Simulation summary

Compound  Space group  Case  Functional  Workfunction [eV]
YPd5Hg2  No. 139  (116) face  r²SCAN  4.24
CoN  P42/mnm  (100) surface  r²SCAN  4.78
ZrIr  No. 62  (001) face  r²SCAN  3.97
La2Ni2S  R-3m  (10-17) surface, no spin  GGA-PBEsol  3.05
Ac4Mg7Ge6  No. 12  (001) face  r²SCAN  2.71
Li2Mg3Ni  No. 164  (01-11) face, spin polarization neglected  r²SCAN  3.16
Pt3PbSb2  Cmcm  (130) surface  r²SCAN  4.46
RhIrP  No. 62  (210) face  r²SCAN  5.04
BaSrScGaSnO3  No. 129  (100) face  r²SCAN  2.46
Hf2Zr7N10  R-3m  (0001) surface  r²SCAN  5.75
VTc2Ge  Fm-3m  (221) surface  r2SCAN+rVV10  4.34
Mn5Ga2B2  No. 64  (100) face  r²SCAN  4.58
Nb2PSe2  No. 194  (0001) face  r²SCAN  5.78
Ti2Au  No. 139  (103) face  r²SCAN  4.21
Ta2Mo16H3Te24  P-1  (110) surface  r²SCAN  5.10
YCuAs2  No. 129  (103) face  r2SCAN+rVV10  4.13